| crystal | symmetry | system | method | remark | formation energy E$_{f}$ [eV] |
|---|---|---|---|---|---|
| ordered W$_{0.75}$Mo$_{0.25}$Se$_{2}$ | P-6m2 | point defect V$_\text{Se}^{0}$ (site 2 of 4), 36-atom cell, from the pure elements | PBE+D3(BJ) | - | 3.18 |
| B-niobium pentoxide | C2/c | point defect V$_\text{O}^{0}$ (next to 3 Nb), 28-atom cell, O-rich | SevenNet-0+D3(BJ) (machine-learned potential) | - | 5.01 |
| Ti2NbAlC2 | P3m1 | neutral Ti vacancy (site 1 of 4), 48-atom cell, from the pure elements | PET-MAD-S 1.6 (machine-learned potential) | - | 4.83 |
| Hf$_{3}$Si$_{3}$N$_{8}$ | R3 | point defect V$_\text{N}^{0}$ (next to 2 Si), 28-atom cell, from the pure elements | PBEsol | doubtful: it includes the strain energy of another functional's geometry | 4.29 |
| MgZnO2 | R3m | neutral O vacancy (next to 3 Mg and 1 Zn), 28-atom cell, from the pure elements | MACE-MPA-0+D3(BJ) (machine-learned potential) | - | 6.04 |
| Mg2Cu3Zn | R-3m | neutral Zn vacancy, 24-atom cell, from the pure elements | SevenNet-l3i5 (machine-learned potential) | - | 1.29 |
| CuPt-ordered InGaP2 | R3m | neutral Ga-on-In antisite, 28-atom cell, from the pure elements | SevenNet-l3i5 (machine-learned potential) | - | -0.50 |
| Al$_{3}$BN$_{4}$ | P-42m | point defect V$_\text{Al}^{0}$ (site 1 of 2), under +2.4% of biaxial strain in the (001) plane, 32-atom cell, from the pure elements | PBEsol | - | 8.08 |